1. trigonal Zn3SSeTe [P3m1], (11-20) face, d_slab = 4.0 Å: DFT (PBEsol) average nearest-neighbor distance 2.344 angstrom, distance between the top and bottom atomic planes of the slab 2.875 angstrom, shortest interatomic distance d_min 2.245 angstrom
2. monoclinic Au2Cu [C2/c], (001) face, d_slab = 11.4 Å: DFT-LDA density of states within about 0.2 eV of the Fermi energy 0.302 states/eV per atom
3. Cd2SSe [P3m1], neutral Se vacancy (site 3 of 3), 36-atom cell, from the pure elements: DFT (PBEsol) defect formation energy 2.63 eV
4. rhombohedral TaS2 [R-3m], N_S (site 2 of 2), substituted fraction x = 1/16: PET-OMat-S (machine-learned potential) (remark: doubtful: it includes the strain energy of another functional's geometry) substitution energy E_sub 0.18 eV
5. orthorhombic FeTeS [Pmn2_1], (100) face, d_slab = 3.6 Å: optB86b-vdW (remark: doubtful: it includes the strain energy of another functional's geometry) γ_surf 0.95 J/m^2
6. rhombohedral Al2NP [R3m], (11-20) face, d_slab = 5.2 Å: hybrid DFT (HSE06) EA 4.09 eV
7. orthorhombic MgSiO3 [Imm2], Ge_Si (site 1 of 2), substituted fraction x = 1/6: DFT (r2SCAN) (remark: doubtful: it includes the strain energy of another functional's geometry) substitution energy E_sub 3.20 eV
8. triclinic Sn3SiS4Se4 [P1]: PBEsol+D3 (remark: doubtful: it includes the strain energy of another functional's geometry) SiSSe–SnSSe mixing energy (P1 endmembers as reference) -12.75 meV/atom
9. Sb3Se8 [R-3]: DFT (PBE) (remark: doubtful: it relaxed to a cell whose proportions differ from the given one's by over 8%) bulk modulus K 25 GPa
10. monoclinic Al3CuHf2 [Cm], (010) face, d_slab = 6.4 Å: DFT (PBEsol) γ_surf 1.89 J/m^2
11. orthorhombic ordered PdSi0.5Ge0.5 [Pmc2_1]: MS2 calculated electronic band gap 0.00 eV
12. alpha-cristobalite SiO2 [P4_32_12], (001) face, d_slab = 8.6 Å: DFT-LDA γ_surf 2.29 J/m^2; vs observed: SiO2 (phase not stated): mean surface energy 0.3 J/m²
13. orthorhombic AuAgTe [Cmcm], (100) face, d_slab = 6.6 Å: DFT (PBEsol) γ_surf 0.25 J/m^2
14. trigonal ZnCdSSe [P3m1]: DFT (PBE) shear modulus (VRH average) 20.24 GPa, Young's modulus (Voigt–Reuss–Hill average) 53.77 GPa, elastic stiffness coefficient c11 75.77 GPa, elastic stiffness coefficient c12 38.87 GPa, elastic stiffness coefficient c13 34.80 GPa, elastic stiffness coefficient c33 105.3 GPa
15. ZrRuNiSi2 [I-4m2], neutral Si vacancy, 25-atom cell, from the pure elements: DFT (PBE) defect formation energy 2.93 eV
16. Cs2AgAuO2 [Fmmm]: SevenNet-l3i5 (machine-learned potential) bulk modulus K 23 GPa